With harmonic transition-state theory on optB88-vdW//rev-vdW-DF2, we obtain for dissociation of adsorbed AlHCl into AlCl* and H* on Al-terminated θ-CuAl2(001) (remark: the same calculation in rev-vdW-DF2 missed its lab check on barriers) a log10 of the forward rate constant in s⁻¹ (200 °C) of 6.4, a log10 of the forward rate constant in s⁻¹ (300 °C) of 7.6, a log10 of the forward rate constant in s⁻¹ (400 °C) of 8.4 and a log10 of the backward rate constant in s⁻¹ (300 °C, per site at unit coverages) of 10.5.

With ωB97X-D3(BJ), we obtain for the gas-phase reaction Hf(CH3O)3Cp + cyclo[NHSiH2NHSiH2] → Hf(cyclo[NSiH2NHSiH2])(CH3O)3 + CpH (second reactant: a molecular model of a silazane ring of two Si; surface modeled: silicon nitride) (remark: a structure keeps a stray imaginary mode) a reaction entropy at 298 K and 1 bar of 28.1 J/(mol K) and a zero-point contribution to the reaction enthalpy of -3.7 kJ/mol.

Calculations on the gas-phase reaction ReCp(C2H4)(CO)2 → ReCp(CO)2 + C2H4 with CCSD(T)//PBE0-D3(BJ) (remark: not checked against measurements) yield a bond dissociation enthalpy at 298 K of 216.7 kJ/mol.

With G0W0 from r2SCAN + r2SCAN relaxation energies, we obtain for Ru_Al in GaAl7N8 (space group Cm) (atomically ordered alloy, substitution at the 4b Wyckoff site, 4 neighbouring N atoms, average site–N distance 1.89 Å) (remark: less sure for a partly filled d or f shell; the host's gap may be too narrow; not converged with the cell's size; not checked against measurements) a transition level above valence band (+2/+1) of 1.24 eV and a transition level above valence band (+1/0) of 3.07 eV.

Calculations on the reaction O-[C5H13O2Si]* + Hf(NEtMe)4 → O-Hf(NEtMe)3* + [C5H13O2Si]NEtMe* (Hf(NEtMe)4 = tetrakis(ethylmethylamido)hafnium) at a full inhibitor layer of trimethoxy(propyl)silane (bound by Si(nPr)(OMe)3 + H* → SiC5H13O2* + CH4O; 2.5 per nm²), less one molecule per cell, on amorphous HfO2 surface bearing 6.7 OH groups per nm² (A = 1.19 nm² per cell) with ωB97M-V//r2SCAN+rVV10 (remark: not checked against measurements; an unconfirmed saddle; crowded by its periodic images; one patch of a glass that a learned potential made) yield an activation barrier (from the adsorbed state) of 1.57 eV.

With r2SCAN-D4//ωB97X-D3(BJ), we obtain for the prereactive complex in the gas-phase abstraction reaction of H atoms with RhCl(PF3)2 forming Rh(PF3)2 and HCl (doublet state) (remark: not checked against measurements) an enthalpy at 298 K relative to the separated reactants of -186.6 kJ/mol.

Calculations on the reaction Ti(N(CH3)2)2(NH3)Cl* → Ti(N(CH3)2)2(NH2)Cl* + H* on N/Ti-terminated TiN(100) with harmonic transition-state theory on rev-vdW-DF2 (remark: this method missed its lab check on barriers) yield a log10 of the forward rate constant in s⁻¹ (200 °C) of 6.6, a log10 of the forward rate constant in s⁻¹ (300 °C) of 7.4, a log10 of the forward rate constant in s⁻¹ (400 °C) of 8.0 and a log10 of the backward rate constant in s⁻¹ (300 °C, per site at unit coverages) of 2.0.

With r2SCAN meta-GGA, we obtain for a freestanding 0.38 nm (110) film of NiSi2 (space group Fm-3m) (thickness 2 ML, temperature 300 K, current direction [001]) (remark: not checked against measurements) a ballistic conductance per width of 3.20 G₀/nm, a ballistic conductance per cross-sectional area of 0.652 ×10¹⁵ S/m², a ratio to the bulk's ballistic conductance per area of 1.25 and a ratio to the bulk's conductivity (at the same constant relaxation time) of 1.21.